DFT results

Calculations on Sn3TeS6 (space group C2) with r2SCAN+rVV10 yield an E_form of -0.44 eV atom⁻¹.